| compound | space group | case | theory | remark | ²⁵Mg quadrupolar coupling constant C_Q [MHz] | Voronoi atomic spin population ρ [electrons] |
|---|---|---|---|---|---|---|
| MgO | Fm-3m | Ni on Mg's site, charge -1, spin 1/2, about D2h symmetry, nucleus: Mg with 6 O at 1.99 to 2.12 Å, 4.23 Å from the atom with the most spin, mean of 2 alike | PBEsol on HSE06 geometries | not a gapped ground state in this method | -5.23 | 0.001 |